DFT results

GdHTe (P-6m2) by r2SCAN → minimum Gd–H interatomic distance 2.33 Å, minimum Gd–Te interatomic distance 3.16 Å
monoclinic ILiNa4O6 (C2/m) by r2SCAN → minimum I–O interatomic distance 1.87 Å, minimum Li–O interatomic distance 2.08 Å, minimum Na–O interatomic distance 2.28 Å
trigonal CI2Lu2 (P-3m1) by r2SCAN+rVV10 → minimum Lu–C interatomic distance 2.51 Å, minimum Lu–I interatomic distance 3.03 Å
SrGa2Ge (Pnma) by r2SCAN → closest Ga–Ga contact distance 2.54 Å, minimum Ga–Ge interatomic distance 2.60 Å, minimum Sr–Ga interatomic distance 3.20 Å
Rh2S3 (R-3c) by r2SCAN → minimum Rh–S interatomic distance 2.35 Å
monoclinic AgAu2Mg8 (C2/m) by r2SCAN → minimum Mg–Au interatomic distance 2.68 Å, minimum Mg–Ag interatomic distance 2.82 Å
rhombohedral PtRu2Y4 (R-3m) by r2SCAN → minimum Y–Ru interatomic distance 2.91 Å, minimum Y–Pt interatomic distance 2.97 Å
rhombohedral Ca3F3S (R-3) by r2SCAN → minimum Ca–F interatomic distance 2.35 Å, minimum Ca–S interatomic distance 2.81 Å
rhombohedral SScSeZr (R3m) by r2SCAN → minimum Sc–S interatomic distance 2.57 Å, minimum Zr–S interatomic distance 2.61 Å, minimum Sc–Se interatomic distance 2.73 Å
YbMnCoGe2 (I-4m2) by r2SCAN → minimum Co–Ge interatomic distance 2.41 Å, minimum Mn–Ge interatomic distance 2.41 Å, minimum Yb–Ge interatomic distance 3.10 Å
tetragonal CuSb4U2 (P-4m2) by r2SCAN → minimum Cu–Sb interatomic distance 2.58 Å, closest Sb–Sb contact distance 3.08 Å, minimum U–Cu interatomic distance 3.14 Å
triclinic C6H12N2O8S2 (P-1) by r2SCAN+rVV10 → minimum H–O interatomic distance 1.00 Å, minimum H–N interatomic distance 1.03 Å, minimum C–H interatomic distance 1.08 Å, closest C–C contact distance 1.38 Å, minimum O–S interatomic distance 1.45 Å